Crystal & Space group & Functional & Remark & Volume [Å³ per atom] \\
\hline
Mg$_{4}$CdHgSn$_{2}$Se$_{8}$ & Pm, monoclinic & PBEsol & - & 27.6 \\
HfZrCo$_{4}$ & P$\bar{3}$m1, trigonal & HISS & doubtful: the cell isn't fully relaxed & 14.8 \\